DFT results

At the ωB97M-V//ωB97X-D3(BJ) level, gaseous MoF5(SH) (name: pentafluoro(sulfanyl)molybdenum) (remark: not checked against measurements) shows a vertical ionization energy of 11.10 eV, an adiabatic ionization energy (rearranged cation) of 9.70 eV, a vertical electron affinity (VEA) of 3.54 eV, an EA (adiabatic) of 4.31 eV and a vertical detachment energy (VDE) of the anion of 4.73 eV.
At the B2GP-PLYP-D3(BJ)//ωB97X-D3(BJ) level, gaseous IrH(PF3)3 (name: hydridotris(trifluorophosphine)iridium) (remark: not checked against measurements) shows a vertical ionization energy of 9.20 eV, an AIE of 8.57 eV, a vertical electron affinity (VEA) of 1.26 eV, an EA (adiabatic) of 2.15 eV and a vertical detachment energy (VDE) of the anion of 3.30 eV.
At the ωB97M-V//ωB97X-D3(BJ) level, gaseous AsH3 (name: arsine) shows a vertical ionization energy of 10.41 eV and an AIE of 9.71 eV.
According to ωB97M-V//ωB97X-D3(BJ), gaseous RuOF (name: fluorooxoruthenium) (remark: not checked against measurements; a ground state's spin is unsure) has a vertical ionization energy of 9.25 eV, an AIE of 9.12 eV, a vertical electron affinity (VEA) of 1.82 eV, an EA (adiabatic) of 1.93 eV and a vertical detachment energy (VDE) of the anion of 2.80 eV.
At the ωB97M-V//ωB97X-D3(BJ) level, gaseous Ti(MeCp)Br3 (name: tribromo(methylcyclopentadienyl)titanium) (remark: not checked against measurements) shows a vertical ionization energy of 9.25 eV, an AIE of 8.89 eV, a vertical electron affinity (VEA) of 2.09 eV, an EA (adiabatic) of 2.58 eV and a vertical detachment energy (VDE) of the anion of 2.83 eV.
At the B2GP-PLYP-D3(BJ)//ωB97X-D3(BJ) level, gaseous Al(MeCp)Me2 (name: dimethyl(methylcyclopentadienyl)aluminium) (remark: not checked against measurements) shows a vertical ionization energy of 7.92 eV and an AIE of 7.66 eV.
According to ωB97M-V//ωB97X-D3(BJ), gaseous SiHF3 (name: trifluorosilane) has a vertical ionization energy of 14.33 eV and an AIE of 12.89 eV.
At the ωB97M-V//ωB97X-D3(BJ) level, gaseous RuCp(CO)2 (name: dicarbonyl(cyclopentadienyl)ruthenium) (remark: not checked against measurements) shows a vertical ionization energy of 7.17 eV, an AIE of 6.78 eV, a vertical electron affinity (VEA) of 1.27 eV, an EA (adiabatic) of 1.72 eV and a vertical detachment energy (VDE) of the anion of 2.22 eV.
At the B2GP-PLYP-D3(BJ)//ωB97X-D3(BJ) level, gaseous Si(OEt)2 (name: diethoxosilicon) (remark: not checked against measurements) shows a vertical ionization energy of 8.93 eV and an AIE of 8.22 eV.
According to CCSD(T)//ωB97X-D3(BJ), gaseous In(OH2) (name: aquaindium) (remark: not checked against measurements) has a vertical ionization energy of 5.05 eV, an AIE of 5.02 eV, an adiabatic electron affinity EA_ad (anion fragments into a weakly bound complex) of 0.51 eV and a vertical electron detachment energy of the weakly bound anionic fragment complex of 0.62 eV.
According to r2SCAN-D4//ωB97X-D3(BJ), gaseous Rh(CO)2(NO) (name: dicarbonyl(nitrosyl)rhodium) (remark: not checked against measurements) has a vertical ionization energy of 8.90 eV, an AIE of 8.43 eV, a vertical electron affinity (VEA) of 1.75 eV, an EA (adiabatic) of 2.10 eV and a vertical detachment energy (VDE) of the anion of 2.27 eV.
At the r2SCAN-D4//ωB97X-D3(BJ) level, gaseous NF2 (name: nitrogen difluoride) (remark: not checked against measurements) shows a vertical ionization energy of 12.02 eV, an AIE of 11.70 eV, a vertical electron affinity (VEA) of 0.12 eV, an EA (adiabatic) of 0.82 eV and a vertical detachment energy (VDE) of the anion of 1.22 eV.
According to CCSD(T)//ωB97X-D3(BJ), gaseous BMe (name: methylboron) has a vertical ionization energy of 8.91 eV and an AIE of 8.87 eV.
According to ωB97M-V//ωB97X-D3(BJ), gaseous Si(NH2) (name: amidosilicon) (remark: not checked against measurements) has a vertical ionization energy of 6.70 eV and an AIE of 6.63 eV.
According to B2GP-PLYP-D3(BJ)//ωB97X-D3(BJ), gaseous AlF2Br (name: bromodifluoroaluminium) has a vertical ionization energy of 11.77 eV and an AIE of 11.24 eV.
According to ωB97M-V//ωB97X-D3(BJ), gaseous Ta(allyl)Cl4 (name: (allyl)tetrachlorotantalum) (remark: not checked against measurements) has a vertical ionization energy of 9.42 eV, an adiabatic ionization energy (rearranged cation) of 8.41 eV, a vertical electron affinity (VEA) of 2.18 eV, an EA (adiabatic) of 2.58 eV and a vertical detachment energy (VDE) of the anion of 2.94 eV.